Relaxed structures from a DFT study of interstitial H in amorphous In-Zn oxide (In:Zn = 1:3)

They can include metastable forms and reference structures, such as a clean host or a free molecule. Learned potentials proposed many of the starting structures, and made any amorphous part.

A periodic cell (HIn18O81Zn54, charge -1), relaxed in r2SCAN:
154
Lattice="12.3963 0 0 0 12.3963 0 0 0 12.3963" pbc="T T T"
Zn 5.581 2.087 0.148
O 3.001 4.495 0.08
In 10.061 6.828 0.063
O 1.749 7.244 0.167
O 11.129 8.683 0.246
O 10.474 2.075 0.307
Zn 7.371 4.427 0.321
O 1.597 1.498 0.411
Zn 5.189 11.325 0.38
O 9.142 5.065 0.695
Zn 3.32 8.23 0.787
Zn 7.223 8.895 0.908
Zn 8.718 2.236 1.132
Zn 0.577 5.857 1.117
O 1.235 10.274 1.056
O 4.771 6.789 1.187
O 4.733 0.701 1.327
Zn 12.252 2.032 1.293
O 5.857 3.75 1.373
Zn 12.179 11.508 1.408
O 8.75 7.95 1.529
O 6.569 10.586 1.526
Zn 2.84 0.942 1.824
In 3.995 4.821 1.788
O 12.081 3.901 1.861
In 8.516 11.17 1.889
O 11.417 6.662 2.15
Zn 10.562 8.842 2.123
O 8.043 0.718 2.191
O 10.499 10.837 2.352
In 10.255 4.734 2.489
O 2.029 5.521 2.548
Zn 6.065 0.517 2.732
O 12.125 0.606 2.711
O 3.371 8.635 2.669
O 8.649 3.395 2.808
Zn 1.994 10.027 2.861
In 5.275 7.777 3.036
O 2.322 2.362 3.182
Zn 1.079 3.923 3.222
O 2.392 11.923 3.276
O 6.683 6.068 3.399
In 6.542 3.972 3.466
O 6.91 8.837 3.608
O 4.458 4.369 3.748
In 8.388 7.317 3.674
Zn 8.505 1.748 3.878
O 0.96 8.643 3.947
O 6.554 1.981 4.022
In 2.374 7.039 3.956
O 10.095 8.559 4.006
Zn 10.814 11.989 3.952
In 1.084 1.009 4.288
O 9.942 5.806 4.295
In 11.672 7.145 4.295
O 5.669 11.754 4.266
Zn 3.658 2.865 4.536
Zn 3.778 11.633 4.643
O 0.11 2.997 4.76
O 4.262 7.227 4.811
Zn 6.836 10.334 4.824
O 9.971 1.104 4.877
O 8.694 10.966 4.934
O 0.884 5.991 5.112
O 3.988 1.159 5.44
Zn 5.933 6.148 5.426
O 11.881 11 5.36
Zn 5.905 0.901 5.562
O 3.044 10.179 5.643
O 7.801 6.929 5.736
Zn 10.83 2.64 5.752
In 10.19 9.697 5.808
O 6.305 4.227 5.89
In 1.047 9.554 5.944
Zn 1.02 4.175 5.983
Zn 8.746 0.113 6.168
Zn 9.144 5.603 6.151
O 11.751 8.193 6.241
O 1.236 0.705 6.331
O 2.933 3.554 6.389
O 9.325 3.722 6.375
O 6.045 9.827 6.623
In 4.064 8.679 6.654
O 7.258 1.113 6.816
Zn 4.717 4.259 6.864
Zn 7.592 3.061 6.994
Zn 0.454 6.728 7.141
O 5.298 7.089 7.129
Zn 12.225 12.02 7.146
In 2.979 1.426 7.241
O 2.102 7.963 7.219
In 7.231 8.189 7.267
O 10.103 11.756 7.38
O 9.185 8.921 7.496
O 11.326 2.445 7.686
O 0.439 4.838 7.709
O 1.054 10.512 7.941
O 9.75 5.979 8.042
Zn 10.676 4.234 8.129
O 4.243 0.026 8.305
H 8.943 1.985 8.283
Zn 5.663 10.921 8.268
Zn 2.316 4.383 8.439
Zn 10.274 0.942 8.579
Zn 9.164 10.604 8.621
O 4.298 4.737 8.655
Zn 10.391 7.844 8.82
O 4.16 9.677 8.831
Zn 2.74 11.104 8.82
Zn 0.373 2.193 8.866
O 7.106 3.74 8.879
Zn 5.05 6.547 8.944
Zn 1.425 8.616 8.929
O 2.289 2.404 8.955
O 12.287 7.363 9.025
O 6.992 7.17 9.078
O 12.097 0.256 9.167
O 7.353 10.349 9.335
In 8.29 5.57 9.614
Zn 12.258 10.753 9.646
O 10.574 9.795 9.703
In 8.315 2.439 10.041
Zn 5.454 3.875 10.011
O 9.765 4.003 10.087
O 9.043 0.461 10.191
Zn 4.277 0.657 10.209
O 1.778 4.952 10.197
Zn 0.133 5.902 10.169
Zn 7.73 8.574 10.267
O 2.461 12.197 10.53
O 4.203 7.143 10.572
O 9.239 7.322 10.577
Zn 4.642 9.095 10.615
O 1.218 9.593 10.578
O 0.194 2.591 10.806
Zn 7.537 11.68 10.841
O 4.433 2.485 10.949
Zn 0.674 0.624 11.111
O 6.612 5.207 11.095
In 2.275 3.019 11.241
O 5.762 12.233 11.156
Zn 2.793 6.091 11.348
Zn 11.068 3.678 11.565
O 6.388 8.541 11.642
Zn 10.388 10.08 11.572
Zn 10.132 0.404 11.771
Zn 2.274 10.807 11.844
O 11.723 5.551 11.864
Zn 5.701 6.704 11.851
O 11.745 11.747 11.895
O 7.499 2.473 11.982
Zn 0.595 8.735 12.238
O 8.879 11.096 12.207
O 3.932 9.876 12.258

A periodic cell (HIn18O81Zn54, charge -1), relaxed in HSE06:
154
Lattice="12.3963 0 0 0 12.3963 0 0 0 12.3963" pbc="T T T"
O 3.042 4.471 0.084
In 10.05 6.836 0.06
Zn 5.556 2.153 0.176
O 1.759 7.243 0.182
O 11.132 8.671 0.249
O 10.481 2.082 0.287
Zn 7.37 4.451 0.316
Zn 5.206 11.348 0.335
O 1.6 1.511 0.41
O 9.142 5.084 0.705
Zn 3.327 8.232 0.816
Zn 8.733 2.279 1.117
Zn 0.565 5.873 1.129
Zn 7.155 8.93 1.1
O 1.241 10.262 1.067
O 4.764 6.764 1.212
O 4.747 0.715 1.302
Zn 12.248 2.034 1.301
O 5.862 3.784 1.377
Zn 12.195 11.506 1.408
O 8.756 7.947 1.539
O 6.632 10.741 1.515
In 8.595 11.257 1.75
Zn 2.852 0.944 1.823
In 3.981 4.811 1.801
O 12.056 3.899 1.882
Zn 10.542 8.834 2.126
O 8.095 0.752 2.17
O 11.418 6.661 2.168
O 10.502 10.833 2.344
In 10.247 4.755 2.488
O 2.029 5.516 2.552
Zn 6.107 0.436 2.694
O 12.132 0.597 2.721
O 3.365 8.599 2.702
O 8.649 3.421 2.806
Zn 2.003 10.012 2.872
In 5.224 7.669 3.086
O 2.313 2.36 3.178
Zn 1.061 3.926 3.231
O 2.395 11.919 3.276
O 6.685 6.046 3.446
O 6.859 8.819 3.441
In 6.532 3.955 3.464
O 4.462 4.338 3.731
In 8.375 7.322 3.659
Zn 8.511 1.763 3.858
O 6.553 1.963 3.977
In 2.339 7.026 3.968
O 10.082 8.546 4.011
O 0.95 8.633 3.961
Zn 10.824 11.976 3.962
In 1.097 1.013 4.277
O 9.918 5.82 4.284
In 11.658 7.14 4.299
O 5.667 11.726 4.253
Zn 3.66 2.838 4.529
Zn 3.775 11.621 4.653
O 0.117 2.986 4.773
O 4.216 7.171 4.846
Zn 6.829 10.286 4.762
O 9.956 1.088 4.871
O 8.67 10.903 4.997
O 0.857 5.967 5.087
O 3.99 1.133 5.443
O 11.86 10.963 5.375
Zn 5.915 0.889 5.518
Zn 5.965 6.14 5.473
O 3.034 10.147 5.633
Zn 10.824 2.626 5.744
O 7.797 6.995 5.73
In 10.186 9.66 5.805
O 6.295 4.218 5.9
In 1.04 9.537 5.949
Zn 1.035 4.155 6.001
Zn 9.127 5.629 6.139
Zn 8.741 0.084 6.168
O 11.753 8.17 6.233
O 1.234 0.691 6.308
O 2.955 3.514 6.364
O 9.32 3.738 6.366
O 6.034 9.805 6.596
In 4.056 8.667 6.654
O 7.257 1.112 6.787
Zn 4.701 4.247 6.87
Zn 7.586 3.05 6.995
Zn 0.468 6.712 7.137
O 5.309 7.107 7.139
Zn 12.222 12.014 7.143
In 2.966 1.416 7.225
O 2.1 7.967 7.219
In 7.233 8.219 7.297
O 10.108 11.782 7.398
O 9.202 8.9 7.498
O 11.326 2.467 7.682
O 0.536 4.845 7.72
O 1.057 10.506 7.938
O 9.697 5.967 8.047
Zn 10.511 4.17 8.132
O 4.22 0.024 8.284
H 8.935 2.059 8.289
Zn 5.656 10.906 8.259
Zn 2.341 4.389 8.472
Zn 10.274 0.961 8.573
Zn 9.197 10.579 8.608
O 4.304 4.758 8.658
Zn 10.387 7.827 8.831
O 4.173 9.669 8.845
Zn 2.75 11.094 8.825
Zn 0.376 2.221 8.864
O 2.299 2.399 8.94
O 7.094 3.762 8.89
Zn 1.387 8.611 8.923
Zn 5.045 6.57 8.954
O 12.278 7.339 9.025
O 6.981 7.212 9.103
O 12.112 0.276 9.168
O 7.376 10.324 9.305
In 8.26 5.6 9.627
Zn 12.277 10.773 9.64
O 10.606 9.794 9.693
Zn 5.443 3.891 10.018
In 8.29 2.474 10.05
O 9.732 4.024 10.105
O 9.033 0.521 10.17
Zn 4.271 0.662 10.191
O 1.798 4.95 10.237
Zn 0.147 5.877 10.164
Zn 7.708 8.586 10.335
O 2.464 12.184 10.537
O 4.219 7.157 10.6
O 9.231 7.326 10.586
Zn 4.653 9.107 10.645
O 1.216 9.586 10.579
O 0.208 2.609 10.804
Zn 7.552 11.692 10.774
O 4.432 2.483 10.946
Zn 0.698 0.639 11.099
O 6.609 5.235 11.1
O 5.747 12.143 11.055
In 2.276 3.026 11.252
Zn 2.816 6.088 11.381
Zn 11.069 3.692 11.562
Zn 10.438 10.073 11.559
Zn 10.175 0.43 11.703
O 6.416 8.568 11.754
Zn 2.277 10.785 11.842
O 11.713 5.566 11.864
Zn 5.714 6.739 11.878
O 11.769 11.759 11.893
O 7.484 2.494 11.982
O 8.925 11.123 12.115
Zn 0.602 8.728 12.246
O 3.937 9.878 12.286
